Calculated properties

| Compound | Case | Theory | Remark | Core-level Ga 2p binding-energy shift (relative to its element's mean in the defect-free film) [eV] |
|---|---|---|---|---|
| a-InGaZnO4 model prepared by cooling at 270 K/ps | Ga atom (with a share of the trapped electrons; neighbours O at 1.86, 1.86 and 1.88 Å; nearest metal Zn at 2.45 Å; 1.96 Å from the defect) at an O vacancy (charge 0; the missing O was bonded to 1 In, 1 Ga and 1 Zn; nearest metals Zn at 1.3 Å, Ga at 2.0 Å, In at 2.4 Å, Ga at 3.2 Å and Ga at 3.5 Å) | HSE06 ΔSCF on r²SCAN geometries | not checked against measurements; a learned potential made the glass | -0.43 |